r²SCAN predicts that In8ZnCa2 (space group P4/mmm) has a lightness (L*) of 91, an a* of 2, a color parameter b* of 1 and a CIELAB chroma C* of 2. r²SCAN gives NaCsC2 (space group Pbcm) a magnitude of e²qQ/h at the Na site of 2.11 MHz and a position of the highest-frequency peak in the sodium NQR spectrum of 1.10 MHz. r²SCAN predicts that AlPtAu2 (space group P4mm) has a spectral reflectance R(λ) at 450 nm of 52 %, a spectral reflectance R(λ) at 550 nm of 63 %, a spectral reflectance R(λ) at 633 nm of 75 % and a spectral reflectance R(λ) at 650 nm of 76 %. r²SCAN predicts that Ca3Pt2Si4 (space group C2/m) has a bare Drude plasma energy of 4.11 eV, a smallest principal value of unscreened ħω_p of 1.44 eV, a lowest bulk plasmon energy of 14.59 eV, a solar absorptance of an opaque sample of 51 %, a visible light transmittance of a 10 nm film of 37 % and a width of the hyperbolic frequency range of 0.79 eV. r²SCAN gives Nd2PrCe3N6 (space group C2/m) a number of electrons in occupied 5d states per Nd atom of 1.6, a neodymium 5d band centre (filled states only, Fermi level at zero) of -2.61 eV, a number of electrons in occupied 2p states per N atom of 4.0 and a nitrogen 2p band centre (filled states only, Fermi level at zero) of -2.74 eV. r²SCAN gives Sc8FeCo2 (space group C2/m) an avg. Bader charge (Sc) of 1.17 e, an avg. Bader charge (Fe) of -3.36 e and an avg. Bader charge (Co) of -3.01 e. r²SCAN+U gives Sr4LaMn5O15 (space group C2/m) a Mn–O nearest-neighbor distance of 1.88 Å, a La–O nearest-neighbor distance of 2.65 Å and a Sr–O nearest-neighbor distance of 2.69 Å. HSE predicts that clinoenstatite (magnesium metasilicate) (space group P21/c) has a calculated E_g^dir of 6.72 eV and a calculated fundamental gap including spin–orbit effects of 6.72 eV. In the lab, MgSiO3 (enstatite, Pbca) shows a band gap of 8.8 eV (300 K, normal-incidence specular reflectance).